When SiHCl$_{3}$ adsorbed on Si-terminated Mo$_{3}$Si(110) precovered with 14.8 F per nm² (1.35 nm² cell) is calculated with r2SCAN+rVV10//rev-vdW-DF2 (remark: the same calculation in rev-vdW-DF2 missed its lab check on clean surfaces; the surface itself rearranges; the layer rearranges into a lower form than its reference; may include a further rebuilding of the surface), the adsorption energy (negative if bound) is -0.35 eV. We ran RPBE//r2SCAN+rVV10 on the ligand transfer F* + SiBr4 → Br* + SiFBr3, which hands Br to a top Li atom (originally bonded to 5 F) on (100) LiF (1.18 nm² cell) (remark: not checked against measurements) and found that its adsorption energy before reaction (negative if bound) is 0.29 eV, its reaction energy (from the separated reactants to the separated products) is 0.02 eV, its reaction energy (from the separated reactants to the adsorbed products, before desorption) is 0.27 eV and its desorption energy of the gaseous product is -0.25 eV. We ran optB88-vdW//rev-vdW-DF2 on the reaction Sc(Me-amd)3* → Sc(CH3NC(CH3)NCH2)(Me-amd)2* + H* on Al/Sc-terminated Al3Sc(111) precovered with 15.3 Al per nm² (2.03 nm² cell, Me-amd: N,N'-dimethylacetamidinate) (remark: the same calculation in rev-vdW-DF2 missed its lab check on clean surfaces' barriers; the surface itself rearranges; the layer rearranges into a higher form than its reference, and a lower one may exist; it binds differently on the clean surface) and found that its energy of the transition state less that on the clean surface, both relative to the gas is -0.11 eV. When a C dangling bond with three Si back bonds near the interface of SiO$_{2}$ on 4H-SiC{0001} polar faces (0.8 Å into the 4H-SiC from interface 2, the C face, (000-1), of 4H-SiC against SiO2, total charge 0, reaction: C• + H2S → C-SH + H) is calculated with RPBE (remark: one path at one site in one model; the bonds that change differ from those named; not checked against measurements), the forward barrier is 2.28 eV. When a defect pair of a sulfur-for-oxygen substitution and a sulfur-for-oxygen substitution (S$_{O}$–S$_{O}$) in monoclinic HfO$_{2}$ (charge +1, spin 1/2, on the O site with 3 Hf at a mean 2.08 Å and the O site with 3 Hf at a mean 2.08 Å, about C1 symmetry, nucleus: Hf with 6 O at 2.04 to 2.25 Å and 1 S at 2.55 Å, 5.09 Å from the atom with the most spin) is calculated with PBEsol on HSE06 geometries (remark: this charge is never the stable one; the isotropic part lacks core polarization), the isotropic ¹⁷⁷Hf hyperfine coupling a is 85.3 MHz and the axial ¹⁷⁷Hf hyperfine coupling b (A∥ = a + 2b) is 9.72 MHz. We ran r2SCAN meta-GGA on a Zn atom (with a share of the trapped electrons; neighbours O at 1.90 and 2.11 Å; H at 1.60 Å; nearest metal Zn at 2.88 Å; 1.6 Å from the defect) at an O vacancy with one H 2.3 Å away (charge -1; as H on metal; the missing O was bonded to 1 In and 4 Zn; the metals nearest to the vacant site are Zn at 1.5 Å, Zn at 1.7 Å, Zn at 2.0 Å, Zn at 2.4 Å and In at 2.4 Å) in a-InZnO (In:Zn = 1:5) (remark: a learned potential made the glass; it may ionize in a larger cell; metals trap two of the electrons, and in HSE06 such forms are almost never as stable as charge +1) and found that its gain of s electrons in the atom's sphere (relative to the same atom without the defect) is 0.05. We ran HSE06 hybrid DFT on Mg on B's site next to Si on B's site in BN [F-43m] (charge +1, spin 1/2, about Cs symmetry, nucleus: Mg with 4 N at 1.82 to 1.85 Å, part of the defect, 1.84 Å from the atom with the most spin) (remark: the isotropic part lacks core polarization) and found that its principal ²⁵Mg hyperfine value (smallest in size) is -3.95 MHz, its principal ²⁵Mg hyperfine value (middle in size) is 8.33 MHz and its principal ²⁵Mg hyperfine value (largest in size) is 8.34 MHz. When Mo migration by the vacancy mechanism in VN [P-6m2] (on V's site, paired with a vacancy of V) is calculated with optB86b-vdW on r2SCAN geometries (remark: not checked against measurements), the solute-vacancy binding energy (positive if they attract) is 0.45 eV. We ran RPBE on rescaled r2SCAN geometries on a self-supporting film (orientation (010), thickness 0.39 nm) of Cu$_{3}$Al intermetallic [Pmmn, orthorhombic] (with the a axis shorter than b, 3 atomic layers, both faces Al/Cu-terminated, 300 K, current along [001]) (remark: not checked against measurements) and found that its ballistic conductance per width (Fermi level shifted by -0.2 eV) is 4.99 G₀/nm, its ballistic conductance per width (Fermi level shifted by -0.1 eV) is 4.81 G₀/nm, its ballistic conductance per width (Fermi level shifted by +0.1 eV) is 3.86 G₀/nm and its ballistic conductance per width (Fermi level shifted by +0.2 eV) is 3.39 G₀/nm. We ran one-shot HSE06 on r2SCAN+rVV10 orbitals and geometries on a free-standing 6-cation-layer film of hexagonal P-3m1 La$_{2}$O$_{3}$ with (01$\bar{1}$1) faces (indexed on a 3.9 × 3.9 × 6.1 Å cell, 2×1 cell, with 3 NH3 taken up on each face per 55 Å² cell) (remark: this method missed its lab check; some molecules are loosely bound and turn easily; sensitive to the arrangement of H; the k-mesh can miss a band edge) and found that its ionisation energy (from the bulk band edge, mean of both faces) is 5.17 eV. We ran RPBE//rev-vdW-DF2 on the COOH adsorbate on Rh(111) with an existing adlayer of 1.9 C5H4Me per nm² (1.57 nm² cell) (remark: the same calculation in rev-vdW-DF2 missed its lab check on clean surfaces) and found that its formation energy (against H2O(g), CH4(g) and H2(g)) is 2.08 eV. We ran DFT-LDA on Be-Sn co-doped h-BN-like AlN (25% Be, 25% Sn of cation sites), constrained to be planar (stress-free, one quasi-random Al24Be12Sn12N48 cell) (remark: not checked against measurements) and found that its energy relative to the wurtzite phase is 287.0 meV per formula unit. When the gas-phase protolysis WCl3F2 + HF → WCl2F3 + HCl is calculated with CCSD(T)//ωB97X-D3(BJ) (remark: the same calculation in ωB97M-V missed its lab check on transition metals' reaction enthalpies; strong spin-orbit coupling is left out), the reaction enthalpy at 298 K is -2.6 kJ/mol. When AlCl4 on Al/Cu-terminated η2-CuAl(001) (axis setting b < c < a) is calculated with rev-vdW-DF2 (remark: this method missed its lab check; some starts fell apart, so it may be short-lived), the formation energy (against Al(s), HCl(g) and H2(g)) is -6.70 eV. We ran PBEsol on r2SCAN geometries on Ag_i in amorphous Ir$_{45}$Ta$_{55}$ (relaxed from the largest voids, mean over sites) (remark: not checked against measurements; a learned potential made the glass) and found that its solution energy (against bulk Ag) is 0.98 eV. When the etch step (*O)SiF3 + HF(g) + HF(g) → *OH + HF(g) + SiF4(g) (HF breaking the last Si-O back bond, with a second HF as the proton's relay; once the site has reacted with 1 HF) on hydroxylated low-quartz SiO$_{2}$(0001) with 9.7 geminal Si-OH per nm² (1.44 nm² cell) is calculated with rev-vdW-DF2//r2SCAN+rVV10 (remark: r2SCAN+rVV10 missed its lab check on barriers; a higher saddle may lie on the way; other bonds change too; the saddle covers only a later part of the step), the activation barrier (from the adsorbed state) is 0.88 eV, the transition-state energy (relative to the separated reactants) is -0.13 eV and the overall barrier (largest rise from any state to a later one, desorption included) is 0.88 eV.